DFT results

Calculations on Ar trapped at a vacancy in W (space group Im-3m) (Ar next to 14 W) with PBEsol on rescaled r2SCAN geometries (remark: not checked against measurements; the small cell strains the interstitial, raising its energy) yield an interstitial Ar–vacancy binding energy without zero-point correction (positive = attractive) of 8.94 eV and a trapping energy of interstitial argon at the vacancy (positive if trapping is favourable, including r2SCAN zero-point energy) of 8.99 eV.

Calculations on argon trapped by the nitrogen vacancy in WN (tungsten mononitride) (space group Pm-3m) (Ar next to 4 W and 8 N) with RPBE on rescaled r2SCAN geometries (remark: not checked against measurements; the lowest interstitial has a host atom off its site, which may take a high barrier to reach; in the undisturbed crystal it would dissolve less, bind to vacancies much more strongly and perhaps move faster; the small cell strains the interstitial, raising its energy) yield an interstitial Ar–vacancy binding energy without zero-point correction (positive = attractive) of 3.56 eV and a trapping energy of interstitial argon at the vacancy (positive if trapping is favourable, including r2SCAN zero-point energy) of 3.56 eV.